At the PBEsol on rescaled r2SCAN geometries level, $\mathrm{O_{i}}$ diffusion in HfN (space group Fm$\bar{3}$m) (remark: not checked against measurements) shows an E$_m$ (3D diffusion, without ZPE) of 2.48 eV and a migration energy E$_m$ for three-dimensional diffusion including r2SCAN ZPE of 2.43 eV.
According to r2SCAN+rVV10 on rescaled r2SCAN geometries, $\mathrm{C_{i}}$ diffusion in Ti (space group P6$_3$/mmc) (remark: the same calculation in r2SCAN missed its lab check on diffusivities) has an E$_m$ (3D diffusion, without ZPE) of 2.14 eV and a migration energy E$_m$ for three-dimensional diffusion including r2SCAN ZPE of 2.10 eV.
At the RPBE on rescaled r2SCAN geometries level, $\mathrm{O_{i}}$ diffusion in TiN (space group Fm$\bar{3}$m) (remark: not checked against measurements) shows an E$_m$ (3D diffusion, without ZPE) of 1.07 eV and a migration energy E$_m$ for three-dimensional diffusion including r2SCAN ZPE of 1.02 eV.
At the r2SCAN+rVV10 on rescaled r2SCAN geometries level, O migration by the interstitial mechanism in Ir (space group Fm-3m) (remark: the same calculation in r2SCAN missed its lab check on diffusivities) shows an E$_m$ (3D diffusion, without ZPE) of 2.55 eV and a migration energy E$_m$ for three-dimensional diffusion including r2SCAN ZPE of 2.50 eV.
At the PBEsol on rescaled r2SCAN geometries level, $\mathrm{C_{i}}$ diffusion in Ni$_2$Si (space group Pnma) (remark: not checked against measurements) shows an E$_m$ (3D diffusion, without ZPE) of 1.38 eV and a migration energy E$_m$ for three-dimensional diffusion including r2SCAN ZPE of 1.35 eV.
According to PBEsol on rescaled r2SCAN geometries, $\mathrm{O_{i}}$ diffusion in Al$_2$Au (space group Fm$\bar{3}$m) (remark: not checked against measurements) has an E$_m$ (3D diffusion, without ZPE) of 0.15 eV and a migration energy E$_m$ for three-dimensional diffusion including r2SCAN ZPE of 0.13 eV.
According to RPBE on rescaled r2SCAN geometries, $\mathrm{C_{i}}$ diffusion in IrSi (space group Pnma) (remark: not checked against measurements) has an E$_m$ (3D diffusion, without ZPE) of 1.47 eV and a migration energy E$_m$ for three-dimensional diffusion including r2SCAN ZPE of 1.44 eV.
According to PBEsol on rescaled r2SCAN geometries, $\mathrm{He_{i}}$ diffusion in Cu (space group Fm$\bar{3}$m) (remark: not checked against measurements) has an E$_m$ (3D diffusion, without ZPE) of 0.06 eV and a migration energy E$_m$ for three-dimensional diffusion including r2SCAN ZPE of 0.04 eV.
According to RPBE on rescaled r2SCAN geometries, $\mathrm{Cl_{i}}$ diffusion in AlRh (space group Pm$\bar{3}$m) (remark: not checked against measurements; the small cell strains the interstitial, raising its energy; the small cell strains the saddle, raising its energy) has an E$_m$ (3D diffusion, without ZPE) of 0.36 eV and a migration energy E$_m$ for three-dimensional diffusion including r2SCAN ZPE of 0.34 eV.
According to RPBE on rescaled r2SCAN geometries, $\mathrm{C_{i}}$ diffusion in Al$_2$Cu (space group I4/mcm) (remark: not checked against measurements) has an E$_m$ (3D diffusion, without ZPE) of 1.82 eV and a migration energy E$_m$ for three-dimensional diffusion including r2SCAN ZPE of 1.79 eV.
At the RPBE on rescaled r2SCAN geometries level, He migration by the interstitial mechanism in W (space group Im-3m) (remark: not checked against measurements) shows an E$_m$ (3D diffusion, without ZPE) of 0.06 eV and a migration energy E$_m$ for three-dimensional diffusion including r2SCAN ZPE of 0.05 eV.
According to r2SCAN+rVV10 on rescaled r2SCAN geometries, F migration by the interstitial mechanism in TaN (space group P-6m2) (remark: not checked against measurements; a lower path may have been missed) has an E$_m$ (3D diffusion, without ZPE) of 4.92 eV and a migration energy E$_m$ for three-dimensional diffusion including r2SCAN ZPE of 4.88 eV.